Simulation summary

solid Cd(C11H22N2PSSe)2 (C11H22N2PSSe has SMILES CC(C)P(=S)(N=C([Se-])N1CCCC1)C(C)C), P-1 molecular crystal, primitive cell of 2 formula units, disorder represented by an ordered model by rev-vdW-DF2 → volumetric mass density 1.687 g cm⁻³
solid-phase Mn(CO)5I, molecular crystal, space group Cmcm, 2 formula units per primitive cell by rev-vdW-DF2 → volumetric mass density 2.498 g cm⁻³, shortest lattice parameter 7.483 Å, second-shortest cell length 10.603 Å, largest lattice constant 10.789 Å, lowest optical phonon frequency at Γ 15 cm-1
ZrO2, tetragonal, S.G. P42/nmc, 6.25% of cation sites occupied by Ti, on a (111) polar-phase template at -3% epitaxial strain, in its own energetically favored orientation, one Zr30Ti2O64 quasirandom configuration by r2SCAN+rVV10 (remark: the tetragonal cell is distorted, and is tetragonal only on average) → volumetric mass density 5.879 g cm⁻³, effective phonon frequency of the polar modes 258 cm-1
wurtzite AlN co-doped with Zn (4.17% of cation sites) and Ta (2.08% of cation sites), zero stress, one Al45Zn2TaN48 special quasirandom structure (SQS) by r2SCAN+rVV10 → volumetric mass density 3.620 g cm⁻³, effective polar phonon frequency (⊥ c) 661 cm-1, effective polar-mode frequency along the c-axis 601 cm-1
solid Al(C9H19N2)2Cl (C9H19N2 has SMILES CCC(=NC(C)C)[N-]C(C)C), molecular solid crystallizing in C2/c, primitive cell containing 2 formula units by rev-vdW-DF2 → volumetric mass density 1.149 g cm⁻³, unique-axis cell parameter 7.983 Å
t-Hf0.5Zr0.5O2:Sr (P42/nmc) with 3.12% Sr on the cation sublattice and 1.56% charge-compensating V_O on the O sublattice, on a (111) polar-phase template at +1% epitaxial strain, in its own energetically favored orientation, one Zr16Hf15SrO63 quasirandom configuration by r2SCAN+rVV10 (remark: the tetragonal cell is distorted, and is tetragonal only on average) → volumetric mass density 8.052 g cm⁻³, effective phonon frequency of the polar modes 203 cm-1
tetragonal (P42/nmc) ZrO2 with S on 3.12% of the anion sites, variable-cell relaxation to zero stress, Zr32O62S2 supercell by r2SCAN+rVV10 (remark: the tetragonal cell is distorted, and is tetragonal only on average) → volumetric mass density 5.945 g cm⁻³, effective phonon frequency of the polar modes 199 cm-1
monoclinic HfO2 (P21/c) in which yttrium takes 6.25% of the metal sites by successively filling neighboring metal planes normal to the polar phase's c axis and is compensated by vacancies at 1.56% of the oxygen positions, variable-cell relaxation to zero stress, Hf30Y2O63 supercell by r2SCAN+rVV10 → volumetric mass density 9.790 g cm⁻³, effective phonon frequency of the polar modes 342 cm-1
solid-phase Mo2O2Cl8, molecular crystal, space group P-1, Z = 1 in the primitive cell by rev-vdW-DF2 → volumetric mass density 2.981 g cm⁻³, lowest optical phonon frequency at Γ 44 cm-1
polar orthorhombic (Pca21) HfO2 with La on 3.12% of the cation sites and F on 1.56% of the anion sites, stress-free, one quasi-random Hf31LaO63F cell by r2SCAN+rVV10 → volumetric mass density 10.373 g cm⁻³, effective phonon frequency of the polar modes 305 cm-1
titanium disilicide (Fddd), H atoms randomly occupying interstitial sites, 6.2 defects per 100 lattice sites by DFT-PBEsol → crystallographic density Dx 4.14 g cm⁻³, relative volume difference from the pristine crystal with the same number of sites (uncertain by 0.5 percentage points or more) 1.2 %
molybdenum (Im-3m), N atoms randomly occupying interstitial sites, 6.0 defects per 100 lattice sites by DFT-PBEsol → crystallographic density Dx 10.3 g cm⁻³, relative volume difference from the pristine crystal with the same number of sites (uncertain by 0.5 percentage points or more) 2.9 %
t-ZrO2:Zn (P42/nmc) with 9.38% Zn on the cation sublattice and 4.69% charge-compensating V_O on the O sublattice, zero stress, one Zr29Zn3O61 special quasirandom structure (SQS) by r2SCAN+rVV10 (remark: the tetragonal cell is distorted, and is tetragonal only on average) → volumetric mass density 5.919 g cm⁻³, effective phonon frequency of the polar modes 276 cm-1
Sc-doped polar orthorhombic ZrO2 (Pca2₁) with Sc on 6.25% of cation sites and charge-compensating vacancies on 1.56% of O sites, (111) epitaxial film, +1% biaxial strain, alloy modeled by one Zr30Sc2O63 SQS by r2SCAN+rVV10 → volumetric mass density 5.807 g cm⁻³, effective phonon frequency of the polar modes 293 cm-1
IrAl (Pm-3m), N atoms randomly occupying interstitial sites, 6.1 defects per 100 lattice sites, starting position selected by DFT screening by DFT-PBEsol (remark: the interstitials may not be on their most stable site; many interstitials left their starting site; a cell changed shape, which a film might not allow; not fully relaxed) → crystallographic density Dx 13.1 g cm⁻³, relative volume difference from the pristine crystal with the same number of sites (uncertain by 0.5 percentage points or more) 4.5 %
Ga-doped polar orthorhombic Hf0.5Zr0.5O2 (Pca2₁) with Ga on 12.5% of cation sites and charge-compensating vacancies on 3.12% of O sites, (111) epitaxial film, 0% biaxial strain, alloy modeled by one Hf14Zr14Ga4O62 SQS by r2SCAN+rVV10 → volumetric mass density 7.854 g cm⁻³, effective phonon frequency of the polar modes 291 cm-1
solid Zr(C9H18NO)3(NMe2) (C9H18NO has SMILES CC(C)(C)N=C([O-])C(C)(C)C), P21/c molecular crystal, primitive cell of 4 formula units, disorder represented by an ordered model by rev-vdW-DF2 → volumetric mass density 1.214 g cm⁻³, unique-axis cell parameter 17.260 Å
iridium (Fm-3m), B atoms randomly occupying interstitial sites, 12.0 defects per 100 lattice sites by DFT-PBEsol → crystallographic density Dx 21.3 g cm⁻³, relative volume difference from the pristine crystal with the same number of sites (uncertain by 0.5 percentage points or more) 7.3 %
wurtzite GaN doped with 41.7% Sc on the cation sites, zero stress, one Ga28Sc20N48 special quasirandom structure (SQS) by r2SCAN+rVV10 → volumetric mass density 4.890 g cm⁻³, effective polar phonon frequency (⊥ c) 537 cm-1, effective polar-mode frequency along the c-axis 457 cm-1
P42/nmc tetragonal HfO2 containing 3.12% scandium and 3.12% niobium on the metal sites, zero stress, one Hf30ScNbO64 special quasirandom structure (SQS) by r2SCAN+rVV10 → volumetric mass density 10.268 g cm⁻³, effective phonon frequency of the polar modes 148 cm-1
tetragonal (P42/nmc) HfO2 with La on 6.25% of the cation sites and compensating vacancies on 1.56% of the O sites, clamped to the polar phase's (111) plane at +1% biaxial strain, in its own lowest orientation, one quasi-random Hf30La2O63 cell by r2SCAN+rVV10 (remark: the tetragonal cell is distorted, and is tetragonal only on average) → volumetric mass density 10.138 g cm⁻³, effective phonon frequency of the polar modes 236 cm-1
titanium-doped HfO2, monoclinic P21/c polymorph, 12.5% cation-site doping, on a (001) polar-phase template at +2% epitaxial strain, in its own energetically favored orientation, one Hf28Ti4O64 quasirandom configuration by r2SCAN+rVV10 → volumetric mass density 9.544 g cm⁻³, effective phonon frequency of the polar modes 335 cm-1
solid Ce(C5HMe4)3 (C5HMe4 has SMILES Cc1c(C)c(C)[cH-]c1C), molecular crystal, space group R-3, 2 formula units per primitive cell by rev-vdW-DF2 → volumetric mass density 1.445 g cm⁻³, lattice constant a 15.635 Å, lattice constant c 16.405 Å, lowest optical phonon frequency at Γ 31 cm-1
titanium (P63/mmc), O atoms randomly occupying interstitial sites, 3.1 defects per 100 lattice sites by DFT-PBEsol → crystallographic density Dx 4.77 g cm⁻³, relative volume difference from the pristine crystal with the same number of sites (uncertain by 0.5 percentage points or more) 0.7 %